First-principles data

At the HSE06 level, a neutral Te interstitial in BeZnTe2 [P3m1] (36-atom cell) shows a calculated widest gap near the Fermi level of 2.180 eV and a calculated gap between filled and empty levels of 2.180 eV.
At the PBEsol0 level, Ti incorporated on the Y sublattice (site 1 of 3) in yttrium nickel iodide (Y₆NiI₁₀) [P1̄] (site fraction 1/12) shows a calculated widest gap near the Fermi level of 1.532 eV, a calculated gap between filled and empty levels of 1.532 eV, a net spin moment of the cell of 1 μB and a largest spin moment on one atom of 1.104 μB.
According to HSE06, barium gold oxide (BaAu₂O₂) [I4₁/amd] has a calculated widest gap near the Fermi level of 2.664 eV and a calculated gap between filled and empty levels of 2.664 eV.
At the HSE06 level, neutral antisite Te on the Sn sublattice (next to 5 S and 1 Te) in Sn₂Pt₂S₇Te [Cm] (24-atom supercell) shows a calculated widest gap near the Fermi level of 0.679 eV and a calculated gap between filled and empty levels of 0.679 eV.
According to PBEsol, Ba incorporated on the La sublattice in strontium lanthanum oxide (SrLa₂O₄) [Fd3̄m] (site fraction 1/8) has a calculated widest gap near the Fermi level of 3.614 eV and a calculated gap between filled and empty levels of 0.000 eV.
According to HSE06, P incorporated on the O sublattice (next to 1 Te) in Bi₆TeO₁₂ [R3̄] (site fraction 1/24) has a calculated widest gap near the Fermi level of 1.490 eV, a calculated gap between filled and empty levels of 1.490 eV, a net spin moment of the cell of 1 μB and a largest spin moment on one atom of 0.493 μB.
According to optB88-vdW, Sn₂Ge₃Te₅ [R3m] has a calculated widest gap near the Fermi level of 0.478 eV and a calculated gap between filled and empty levels of 0.478 eV.
At the HSE06 level, vanadium incorporated on the Ge sublattice in stannite Cu₂HgGeS₄ [I4̄2m] (site fraction 1/4) shows a calculated widest gap near the Fermi level of 1.250 eV, a calculated gap between filled and empty levels of 1.250 eV, a net spin moment of the cell of 0.999 μB and a largest spin moment on one atom of 1.190 μB. As measured, undoped Cu2HgGeS4 (high-temperature orthorhombic, Pmn21) has a band gap of 1.6 eV.
According to HSE06, Au substituting for Ga in Ga2S2Te [I41md] (1 in 12) has a calculated widest gap near the Fermi level of 2.517 eV and a calculated gap between filled and empty levels of 0.236 eV.
At the HSE06 level, a neutral Se-site vacancy (site 3 of 7) in W₃MoSSe₇ [Pm] (24-atom supercell) shows a calculated widest gap near the Fermi level of 1.070 eV and a calculated gap between filled and empty levels of 1.070 eV.
According to HSE06, Ru substituting for Ta (site 2 of 2) in Ta3N5 [Cmcm] (1 in 18) has a calculated widest gap near the Fermi level of 1.437 eV, a calculated gap between filled and empty levels of 1.437 eV, a net spin moment of the cell of 3 μB and a largest spin moment on one atom of 1.659 μB.
At the HSE03 level, calcium scandium cobalt oxide (Ca₃ScCoO₆) [R3̄c] shows a calculated widest gap near the Fermi level of 4.340 eV and a calculated gap between filled and empty levels of 4.340 eV.
At the HSE06 level, Cl incorporated on the Te sublattice in stannite Cu₂CdSiTe₄ [I4̄2m] (site fraction 1/16) shows a calculated widest gap near the Fermi level of 0.812 eV, a calculated gap between filled and empty levels of 0.812 eV, a net spin moment of the cell of 1 μB and a largest spin moment on one atom of 0.316 μB.
According to DSH, indium gallium nitride (In₃Ga₂N₅) [Imm2] has a calculated widest gap near the Fermi level of 1.298 eV and a calculated gap between filled and empty levels of 1.298 eV.
At the GW (G₀W₀@r2SCAN) level, a neutral Cr vacancy in KGaCr2O8 [C2/m] (36-atom cell) shows a calculated widest gap near the Fermi level of 4.118 eV and a calculated gap between filled and empty levels of 4.118 eV.
According to r2SCAN, MgCd₄Se₂Te₃ [Cm] has a calculated widest gap near the Fermi level of 1.248 eV and a calculated gap between filled and empty levels of 1.248 eV.
At the PBEsol level, LiNbO3-type ZnGeO3 [R3c] shows a calculated widest gap near the Fermi level of 1.664 eV and a calculated gap between filled and empty levels of 1.664 eV.
According to r2SCAN, neutral antisite vanadium on the Ta sublattice in vanadium tantalum oxide (VTaO₄) [P2/c] (24-atom supercell) has a calculated widest gap near the Fermi level of 1.329 eV and a calculated gap between filled and empty levels of 0.000 eV.
According to r2SCAN, Ga incorporated on the Zn sublattice in ZnAlPS [R3m] (site fraction 1/16) has a calculated widest gap near the Fermi level of 2.322 eV and a calculated gap between filled and empty levels of 0.000 eV.
According to r2SCAN, barium palladium sulfide (BaPdS₂) [Cmcm] has a calculated widest gap near the Fermi level of 0.413 eV and a calculated gap between filled and empty levels of 0.413 eV.
According to r2SCAN+SOC, Hg₂Zn₅S₆Se [P1] has a calculated widest gap near the Fermi level of 1.196 eV and a calculated gap between filled and empty levels of 1.196 eV.
At the r2SCAN level, In incorporated on the Hg sublattice in mercury nitride (HgN₂) [C2/m] (site fraction 1/12) shows a calculated widest gap near the Fermi level of 0.616 eV and a calculated gap between filled and empty levels of 0.000 eV.
According to PBEsol, Mg incorporated on the Fe sublattice in francium iron fluoride (Fr₃FeF₆) [Fm3̄m] (site fraction 1/4) has a calculated widest gap near the Fermi level of 0.990 eV and a calculated gap between filled and empty levels of 0.000 eV.
According to PBEsol, Mo incorporated on the Ta sublattice (site 1 of 2) in tantalum niobium vanadium oxide (Ta₂NbVO₁₀) [Amm2] (site fraction 1/4) (remark: doubtful: the moment doesn't fit the electron count, so bands are partly filled on this k-mesh) has a calculated widest gap near the Fermi level of 1.656 eV and a calculated gap between filled and empty levels of 0.000 eV.
According to PBEsol, a neutral Se-site vacancy in SrLaAgSeTe₂ [Cmcm] (36-atom supercell) has a calculated widest gap near the Fermi level of 0.673 eV and a calculated gap between filled and empty levels of 0.673 eV.
At the HSE06 level, Sb incorporated on the S sublattice (site 4 of 4) in magnesium lead sulfide (MgPb₆S₇) [P1̄] (site fraction 1/14) shows a calculated widest gap near the Fermi level of 0.838 eV and a calculated gap between filled and empty levels of 0.000 eV.
According to HSE06, a neutral Ge-site vacancy (site 4 of 8) in Ge₈SSe₃Te₄ [Pm] (32-atom supercell) has a calculated widest gap near the Fermi level of 0.694 eV and a calculated gap between filled and empty levels of 0.000 eV.
At the B1WC level, Si₂CN₄ [Aea2] shows a calculated widest gap near the Fermi level of 5.679 eV and a calculated gap between filled and empty levels of 5.679 eV.
According to PBEsol, P incorporated on the Ti sublattice in ilmenite NiTiO₃ [R3̄] (site fraction 1/8) (remark: not the ground state) has a calculated widest gap near the Fermi level of 0.701 eV and a calculated gap between filled and empty levels of 0.000 eV.
At the SCAN+rVV10 level, As incorporated on the P sublattice in AgZrPO₅ [C2/c] (site fraction 1/4) shows a calculated widest gap near the Fermi level of 3.050 eV and a calculated gap between filled and empty levels of 3.050 eV.
According to HSE06, Bi incorporated on the Sn sublattice in Pb₂SnSe₂Te [P3m1] (site fraction 1/4) has a calculated widest gap near the Fermi level of 0.333 eV and a calculated gap between filled and empty levels of 0.000 eV.
At the RS-DDH level, AuSbOS [P2₁] shows a calculated widest gap near the Fermi level of 2.394 eV and a calculated gap between filled and empty levels of 2.394 eV.